Within r2SCAN meta-GGA, a (11-20) slab of Li<sub>4</sub>SrAs<sub>2</sub> (No. 166) (slab thickness = 8.7 Å) is found to have a γ<sub>surf</sub> of 0.81 J/m^2.

Within optB86b-vdW, BiTe<sub>2</sub> (No. 12) (remark: doubtful: it includes the strain energy of another functional's geometry) is found to have an enthalpy of formation of -0.13 eV atom⁻¹.

Within r²SCAN+SOC, AuCu<sub>3</sub>In (No. 74) (remark: doubtful: it includes the strain energy of another functional's geometry) is found to have an enthalpy of formation of -0.05 eV atom⁻¹.

Within r²SCAN+SOC, the (100) surface of Ca2Ir2In (P4/mbm) (13.7 Å film) (remark: doubtful: it includes the strain energy of another functional's geometry) is found to have a γ<sub>surf</sub> of 1.12 J/m^2.

Sr2CdPAs (Cmc21) was studied in SevenNet-0 (machine-learned potential), where its bulk modulus K equals 40 GPa.

A (101) slab of V<sub>8</sub>Cr (No. 139) (slab thickness = 8.4 Å) was studied in DFT-LDA (remark: doubtful: it includes the strain energy of another functional's geometry), where its γ<sub>surf</sub> equals 3.10 J/m^2.

Within r2SCAN meta-GGA, a (10-11) slab of Pt<sub>4</sub>Ag (No. 166) (slab thickness = 9.5 Å) is found to have a γ<sub>surf</sub> of 1.78 J/m^2.

Na6TeSeH2 (Fm-3m) was studied in r²SCANh, where its calculated VBM–CBM gap equals 3.95 eV.

A (010) slab of IrSi (iridium monosilicide) (No. 14) (slab thickness = 20.5 Å) was studied in HSE06 hybrid DFT, where its DOS within ~0.2 eV of E<sub>F</sub> equals 0.121 states/eV per atom.

Within BEEF-vdW, a (110) film of MgCu<sub>2</sub>In (thickness of about 11 Å, with substitution of the outermost Cu by Ag) is found to have a work function Φ of 4.40 eV.

Within r2SCAN meta-GGA, neutral Vac<sub>Cu</sub> in quadruple perovskite CaCu<sub>3</sub>Mn<sub>4</sub>O<sub>12</sub> (40 atoms per supercell) (remark: doubtful: the cells may be in different spin or electronic states, so their differences needn't come from the stated change) is found to have a total spin magnetic moment of the cell of 21 μ_B and a maximum spin magnetic moment on a single atom of 2.530 μ_B.

Within HISS+SOC, the (010) surface of K2PdS2 (Cmc21) (22.9 Å film) is found to have a calculated VBM–CBM gap of 1.81 eV.